Q: What does r2SCAN on HSE06 geometries give for the P–P complex (P(Si)–P(Ge)) in zinc-blende SiGe (ordered alloy, paramagnetic S = 1/2 centre, net charge +1, ~C3v)?
A: The combined contribution of all germanium atoms to the net spin magnetisation is 0.19 electrons, the combined contribution of all phosphorus atoms to the net spin magnetisation is 0.59 electrons and the combined contribution of all silicon atoms to the net spin magnetisation is 0.22 electrons.

Q: What does PBEsol on HSE06 geometries give for Ta on Hf's site next to interstitial H in HfO2 [Pca21] (charge -1, spin 1/2, about C1 symmetry, nucleus: O with 1 Ta at 2.13 Å and 3 Hf at 2.19 to 2.25 Å, 2.13 Å from the atom with the most spin) (remark: the electron may be partly the host's own)?
A: The isotropic hyperfine parameter a for ¹⁷O is 0.99 MHz, the anisotropic ¹⁷O hyperfine coupling constant b (A∥ = a + 2b) is -4.24 MHz, the ¹⁷O C_Q is 1.67 MHz and the atomic spin population (Voronoi partitioning) is 0.038 electrons.

Q: What does ωB97M-V//ωB97X-D3(BJ) give for the gas-phase protolysis NbCp(CO)4 + HI → NbI(CO)4 + CpH (remark: this method missed its lab check on transition metals' reaction enthalpies)?
A: The enthalpy change from reactants to products at 298 K is 104.6 kJ/mol, the free enthalpy of reaction Δ_rG at 100 °C and 1 bar is 95.0 kJ/mol, the free enthalpy of reaction Δ_rG at 200 °C and 1 bar is 92.5 kJ/mol, the free enthalpy of reaction Δ_rG at 300 °C and 1 bar is 90.0 kJ/mol and the free enthalpy of reaction Δ_rG at 400 °C and 1 bar is 87.7 kJ/mol.

Task: estimate the r2SCAN+rVV10 result for a gain peak (mostly the bend of OH bonded to two Al and Ru) in the infrared difference spectrum (after less before, reacting groups only, field normal to the surface, 20 cm-1 line width) of the step Ru(chd)(CO)3 → Ru(chd)(CO)2* + CO (chd = 1,3-cyclohexadiene) on hydroxylated α-Al2O3(0001) slab bearing 15.3 bridging OH per square nanometer of surface (A_cell = 1.4 nm²) (remark: not checked against measurements; the product may have lower forms).
Answer: gain in integrated IR intensity per cell, taken as that of one line of matching height 39 km/mol

Task: estimate the r2SCAN with half a core hole result for an O atom (neighbours Ga at 1.79 Å (which has 4 O), Ga at 1.87 Å (5 O), Ga at 1.99 Å (6 O)) in amorphous Ga2O3 (defect-free, quenched sample 6, 1 eV broadening, energy scale calibrated to ZnO's measured peak) (remark: such values missed their lab check; a learned potential made the glass).
Answer: rising-edge energy at 0.25 Mb in the O K-edge absorption spectrum 533.03 eV, O K-edge XAS intensity-weighted average energy (IWAE, 528–548 eV) 539.60 eV, 1st peak energy in O K-XANES (of 2 peaks) 534.9 eV and O K-edge XAS peak position (peak 2 of 2) 540.8 eV

Q: What does RPBE give for diffusion of Zn in bulk bcc Mo (remark: the same calculation in r2SCAN missed its lab check)?
A: The overall diffusion activation energy (migration plus any defect formation) is 3.92 eV.

Task: estimate the ωB97X-D3(BJ) result for the gas-phase protolysis SiF4 + CH3CH2OH → SiF3OCH2CH3 + HF.
Answer: distance between the newly bonded Si and O atoms in the first product 1.60 angstrom, Mayer's bond order for the new silicon-oxygen bond in the first-listed product 1.30, Hirshfeld atomic charge of silicon in product 1 0.64 e, d(H–F) of the new bond in the second product 0.93 angstrom and MBO of the newly formed H–F bond in product 2 0.97

Task: estimate the rev-vdW-DF2 with HSE06 band edges result for a Mo interstitial in GaAlSb2 [P-4m2] (ordered alloy, chemical potentials referenced to the elemental phases) (remark: a lower state may be missing; not checked against measurements).
Answer: formation energy for E_F in the middle of the band gap 3.00 eV and defect charge state q (E_F at midgap) 0.00 e

Task: estimate the ωB97M-V/C-PCM//B3LYP-D4 result for the aqueous oxidation of the Ge-Si bond of GeH3-SiH3 (a cluster model of SiGe) by H2O2 with HF (3 further explicit waters, etchant at 1 mol/L, its parts already together, multistep oxidation) (remark: this method missed its lab check; the change with temperature is unreliable; ωB97M-V's barriers for Ge and SiGe are far above those from measured etch rates).
Answer: log10 k (Eyring, per bond, k in s⁻¹, 80 °C, 1 M preassociated etchant) -9.0

Q: What does rev-vdW-DF2 give for the band of the antisymmetric Ti-O stretch of O bonded to C and Ti (mixed with the O-C stretch of CH3 bonded to O; one mode per cell) at the reacting site after the step Hf-O-H* + Ti(OMe)4 → Hf-O-Ti(OMe)3* + MeOH (earlier: HfCl4 binds at O-H and loses Cl as HCl, then H2O replaces the grafted group's Cl with OH, releasing HCl (three times)) on (101)-oriented alpha-cristobalite SiO2 with 4.9 Q3 Si-OH surface sites per nm² (A_cell = 1.6 nm²) (remark: the product may have lower forms)?
A: The mean internuclear distance r of the bonds taking part in the stretch is 1.791 angstrom.

Task: estimate the rev-vdW-DF2//r2SCAN+rVV10 result for the reaction Si2H6(g) → SiH3* + SiH3* (dissociative adsorption) at two top atoms that face each other across a trough (bare Si and bare Si) on Si(110) surface with all other surface sites capped by H (lateral cell area of 1.25 nm²) (remark: r2SCAN+rVV10 missed its lab check on barriers; a barrierless path may exist).
Answer: E_a from the adsorbed state 0.34 eV, ΔE‡ measured from the infinitely separated reactants 0.05 eV, E_a,rev 2.42 eV and E_a,overall (largest energy increase from any state to a later one) 0.34 eV

Q: What does a mean-field microkinetic model on r2SCAN+rVV10//rev-vdW-DF2 (worse than guessing on published processes) give for thermal ALD of NiSi on Ni/Si-terminated NiSi(010) (axes b < a < c) from NiCp2, then Si3H8 (doses: 10 Pa for 2 s then 100 Pa for 10 s, with 5 s purges) (remark: this model missed its lab check; growth from the precursor alone may be false; the model has no sink for the precursor's carbon, so any that stays limits growth; no growth of NiSi, with solid SiC favoured; that may be false, as this functional puts deposition too far uphill)?
A: The net Ni growth per cycle at 200 °C is 0.00 atoms/nm² and the net Si growth per cycle at 200 °C is 0.00 atoms/nm².

Task: estimate the r2SCAN+rVV10 result for the reaction Hf-N + HCl → Hf-Cl + H-N of one molecule with one Hf-N bond in amorphous Hf2Si2O5N2 network (at one 2.01 Å bond picked for a low transition state, with the attacked Hf bonded to 3 O and 2 N, and the leaving N to 4 Hf at angles of 96°, 103° and 151° to the bond, in the product) (remark: a learned potential made the glass; other bonds change too; the molecule falls apart with no barrier; the attacked bond doesn't fully break).
Answer: leaving-group distance d(Hf–N_lg) at the attacked Hf 2.15 angstrom, separation between the Hf under attack and the incoming molecule's Cl 2.72 angstrom, distance between the Cl of the molecule and the transferred H 2.19 angstrom and N···H distance (leaving atom to transferred atom) 1.04 angstrom

Task: estimate the DFT-LDA result for layered hexagonal (held flat) AlN with Ca on 16.7% of the cation sites and Zr on 16.7% of the cation sites (clamped to the wurtzite phase's (0001) plane at +1% biaxial strain, one quasi-random Al32Ca8Zr8N48 cell) (remark: not checked against measurements).
Answer: energy above the wurtzite film 205.6 meV per formula unit

Task: estimate the r2SCAN+rVV10//rev-vdW-DF2 result for MoBr4* + Si* → MoBr3* + SiBr* on Si-terminated Mo3Si(110) with a Si precoverage of 17.7 per nm² (lateral cell area: 1.35 nm²) (remark: the same calculation in rev-vdW-DF2 missed its lab check on clean surfaces' barriers; the surface itself rearranges; an adsorbed state may be short-lived; the barrier may be too high, as the path starts above the reactants' lowest state; the search may have missed a lower arrangement of the layer; a lower path, on which other bonds change too, may exist; the barrier may be too low, as DFT didn't follow the whole path; DFT didn't follow the whole path).
Answer: reverse activation barrier from the separately adsorbed products 2.69 eV

Task: estimate the DD-PBE0 on HSE06 geometries result for B on Si's site next to F on C's site in 4H-SiC [P63mc] (4H polytype, charge +1, spin 1/2, on the hexagonal site of Si and the quasi-cubic site of C, about C1 symmetry, nucleus: Si with 3 C at 1.84 to 1.85 Å, with the most spin) (remark: this charge is never the stable one).
Answer: atomic spin population (Voronoi partitioning) 0.389 electrons